compound  symmetry  system  method  volume per atom [A^3/atom]
ZnInSn  #129  -  PET-OMAD-S (machine-learned potential)  23.3
AuCrO2  #63  -  MACE-MPA-0 (machine-learned potential)  12.7
CsRbSe  #131  -  mBEEF  48.1
SrNiAgGa  #160  -  DFT-PBEsol  21.1
LuScZnIn  #139  biaxially strained by -1.5% in the (110) plane  DFT-HSE06  21.7
perovskite YRuO3  -  -  DFT-HSE06  11.4
AlInGa2N2As2  Pm  -  r2SCAN+SOC  17.3
ScIn3O6  #31  -  DFT-r2SCAN  11.5